DFT results

With DFT-PBEsol, we obtain for MgRuNi2C (P4/mmm) (remark: doubtful: the average over energy may be far from the value at the Fermi level itself, and can even change the other way) a density of electronic states g(E) within roughly 0.4 eV on either side of the Fermi level of 0.486 states/eV per atom.
With DFT-HSE06, we obtain for the (110) surface of AgInSn (F-43m) (7.0 Å film) a theoretical E_gap of 0.00 eV.
Calculations on the (100) surface of Mn3Si (Pmmn) (10.2 Å film) with DFT-r2SCAN yield a density of electronic states g(E) within roughly 0.2 eV on either side of the Fermi level of 0.775 states/eV per atom, an electron spin polarization in an energy window around EF of -13.67 % and a maximum spin magnetic moment on a single atom of 3.062 μ_B.
With WC, we obtain for a (010)-oriented surface of double perovskite La2NiTiO6 (film thickness 11.1 Å) an EA of 4.09 eV.
With TASK, we obtain for a (110)-oriented surface of MgMnRhPt (#216) (film thickness 8.6 Å) a vacuum work function of 3.93 eV.
With optB88-vdW, we obtain for a (001)-oriented surface of Au3In2Bi2 (#12) (film thickness 5.7 Å) a vacuum work function of 4.08 eV.
Calculations on a (110)-oriented surface of TiMnRuAl (#216) (film thickness 8.4 Å) with rev-vdW-DF2 yield a density of electronic states g(E) within roughly 0.2 eV on either side of the Fermi level of 0.952 states/eV per atom, an electron spin polarization in an energy window around EF of -40.09 % and a maximum spin magnetic moment on a single atom of 3.128 μ_B.
With SG4, we obtain for a (110)-oriented surface of AgCu6 (#71) (film thickness 8.4 Å) (remark: doubtful: it includes the strain energy of another functional's geometry) an E_surf of 1.50 J/m^2.
With HSE06+D3, we obtain for LaHI2 (#63) a V/N of 30.5 Å^3/atom.
Calculations on a neutral P-on-In antisite in InGa3P2Sb2 (P-4m2) (32-atom cell, from the pure elements) with r2SCAN+SOC yield a formation energy of 2.81 eV.
Calculations on a (11-20)-oriented surface of FePd3 (#166) (film thickness 5.4 Å) with r2SCAN+rVV10 yield a magnetic moment per atom of 1.06 Bohr magnetons per atom.
With DFT-r2SCAN, we obtain for CsRbTeCl4Br2 (#119) a V/N of 33.4 Å^3/atom.
Calculations on Nb2Ir2In (P4/mbm) with DFT-PBEsol yield a frequency of the lowest Γ-point optical mode (negative values denote imaginary frequencies) of 54.96 cm-1.
With DFT-HSE06, we obtain for the (110) surface of Sc5Ni4Zn (P4/mmm) (8.9 Å film) a theoretical E_gap of 0.00 eV.
With DFT-r2SCAN, we obtain for IrCo (#187) a V/N of 12.9 Å^3/atom.
Calculations on a (010)-oriented surface of PbSnSSe (#11) (film thickness 8.4 Å) with HSE12s yield an EA of 3.36 eV.